DFT results

| compound | symmetry | case | experiment | method | remark | result |
|---|---|---|---|---|---|---|
| Hf2ZrGeO8 | P2 | - | - | r2SCAN meta-GGA | - | crystallographic density Dx 6.863 g/cm³; ⟨dNN⟩ 1.971 Å; lattice parameter along the a axis 5.514 Å; lattice constant b 5.526 Å; cell length c 5.836 Å; conventional-cell β 118.0 ° |
| Co2Mn | I4/mcm | - | - | GGA-PBEsol | - | crystallographic density Dx 8.887 g/cm³; ⟨dNN⟩ 2.199 Å; lattice parameter along the a axis 5.525 Å; cell length c 4.231 Å; mean bond length between the Mn site and its 10 nearest neighbours 2.321 Å |
| Ca3BPO3 | P6_3/mmc | - | - | GGA-PBEsol | - | crystallographic density Dx 2.710 g/cm³; ⟨dNN⟩ 1.946 Å; lattice parameter along the a axis 5.033 Å; cell length c 11.73 Å; d_avg (Ca site to first-shell neighbours) 2.417 Å |
| Zn5S3SeTe | C222_1 | - | - | GGA-PBEsol | - | crystallographic density Dx 4.893 g/cm³; ⟨dNN⟩ 2.379 Å; lattice parameter along the a axis 5.560 Å; lattice constant b 27.63 Å; cell length c 5.564 Å |
| PtCu2 | I4/mmm | - | - | GGA-PBE | - | crystallographic density Dx 13.50 g/cm³; ⟨dNN⟩ 2.556 Å; lattice parameter along the a axis 2.809 Å; cell length c 10.05 Å; mean bond length between the Cu site and its 12 nearest neighbours 2.654 Å |
| NaNbS2 | P63/mmc | - | a = 3.336, c = 14.52 Å | GGA-PBE | - | crystallographic density Dx 4.135 g/cm³; ⟨dNN⟩ 2.589 Å; lattice parameter along the a axis 3.420 Å; cell length c 14.27 Å; mean bond length between the S site and its 3 nearest neighbours 2.512 Å |
| InBNSb | P3m1 | - | - | GGA-PBEsol | - | crystallographic density Dx 6.352 g/cm³; ⟨dNN⟩ 1.891 Å; lattice parameter along the a axis 3.593 Å; cell length c 6.110 Å; d_avg (B site to first-shell neighbours) 1.526 Å |
| K2TaSbO6 | Fm-3m | - | - | GGA-PBE | - | crystallographic density Dx 6.095 g/cm³; ⟨dNN⟩ 2.173 Å; lattice parameter along the a axis 8.040 Å; mean bond length between the K site and its 3 nearest neighbours 2.843 Å |
| PtFeNiAl | F-43m | - | - | GGA-PBE | - | crystallographic density Dx 10.50 g/cm³; ⟨dNN⟩ 2.586 Å; lattice parameter along the a axis 5.971 Å; mean bond length between the Pt site and its 8 nearest neighbours 2.586 Å |
| In4Te2SeS | P3m1 | - | - | PBE+D3(BJ) | doubtful | crystallographic density Dx 5.524 g/cm³ |
| MgIn3 | I4/mmm | - | - | GGA-PBE | - | crystallographic density Dx 6.013 g/cm³; ⟨dNN⟩ 3.257 Å; lattice parameter along the a axis 4.606 Å; cell length c 9.599 Å; shortest In–X distance (X any atom) 3.257 Å |
| ordered Al0.5In0.5N | R3m | - | - | GGA-PBEsol | - | crystallographic density Dx 5.484 g/cm³; ⟨dNN⟩ 1.951 Å; lattice parameter along the a axis 3.298 Å; cell length c 16.37 Å; d_avg (In site to first-shell neighbours) 2.095 Å |
| Pb2ZrTiO6 (PZT 50/50) | Pmm2 | starting from the Pm structure | - | GGA-PBE | - | crystallographic density Dx 7.519 g/cm³; ⟨dNN⟩ 2.044 Å; lattice parameter along the a axis 4.034 Å; lattice constant b 7.986 Å; shortest Pb–X distance (X any atom) 2.488 Å |
| cubic SrVO3 | - | biaxial ε∥ = -1%, (110) plane | - | GGA-PBE | - | crystallographic density Dx 5.409 g/cm³; ⟨dNN⟩ 2.082 Å; shortest O nearest-neighbour distance 1.917 Å; longest center-to-vertex distance in the O coordination polyhedron 1.933 Å; lattice strain perpendicular to the (110) planes 0.654 % |
| CuGeSSe | Pm | - | - | rev-vdW-DF2 | - | crystallographic density Dx 5.313 g/cm³; ⟨dNN⟩ 2.392 Å; lattice parameter along the a axis 3.883 Å; lattice constant b 3.783 Å; cell length c 10.52 Å; conventional-cell β 90.99 ° |
| cobalt aluminate spinel | - | - | density 4370 kg/m³ (291 K) | GGA-PBEsol | not the ground state | crystallographic density Dx 4.430 g/cm³; mean bond length between the Al site and its 6 nearest neighbours 1.918 Å |
| Zr2GeO6 | P-3m1 | - | - | GGA-PBE | - | crystallographic density Dx 6.099 g/cm³; ⟨dNN⟩ 2.121 Å; lattice parameter along the a axis 3.569 Å; cell length c 8.666 Å; mean bond length between the Ge site and its 8 nearest neighbours 2.117 Å |
| Ag2CuAl | Pmm2 | - | - | r2SCAN meta-GGA | - | crystallographic density Dx 8.376 g/cm³; ⟨dNN⟩ 2.712 Å; lattice parameter along the a axis 4.459 Å; lattice constant b 5.549 Å; cell length c 4.908 Å; mean bond length between the Al site and its 12 nearest neighbours 2.774 Å |
| PbZn5S2Se4 | Cm | - | - | GGA-PBEsol | - | crystallographic density Dx 5.467 g/cm³; ⟨dNN⟩ 2.411 Å; lattice parameter along the a axis 17.57 Å; lattice constant b 3.970 Å; cell length c 8.043 Å; conventional-cell β 98.21 ° |
| Zr3Ga2 | P4/mbm | - | a = 7.349, c = 3.692 Å (U3Si2 type) | GGA-PBE | - | crystallographic density Dx 6.841 g/cm³; ⟨dNN⟩ 2.729 Å; lattice parameter along the a axis 7.364 Å; cell length c 3.698 Å; d_avg (Zr site to first-shell neighbours) 2.879 Å |
| ordered VSe0.5Te1.5 | P-3m1 | - | - | PBE+D3(BJ) | - | crystallographic density Dx 6.858 g/cm³; ⟨dNN⟩ 2.616 Å; lattice parameter along the a axis 3.480 Å; cell length c 26.02 Å; mean bond length between the V site and its 6 nearest neighbours 2.634 Å |
| BaSrNiO3 | Imm2 | - | - | GGA-PBEsol | - | crystallographic density Dx 6.036 g/cm³; ⟨dNN⟩ 2.128 Å; lattice parameter along the a axis 3.752 Å; lattice constant b 3.837 Å; cell length c 12.67 Å; mean bond length between the Ni site and its 4 nearest neighbours 1.914 Å |
| AlLi | P-6m2 | - | AlLi (δ, cubic, Fd-3m): density 1.725 g/cm³ | GGA-PBEsol | - | crystallographic density Dx 1.769 g/cm³; ⟨dNN⟩ 2.821 Å; lattice parameter along the a axis 2.827 Å; cell length c 4.601 Å; mean bond length between the Li site and its 12 nearest neighbours 2.824 Å |
| fcc silver | - | - | density 10.5 g/cm³ (bulk), a = 4.09 Å (fcc) | GGA-PBEsol | - | crystallographic density Dx 10.75 g/cm³; lattice parameter along the a axis 4.054 Å |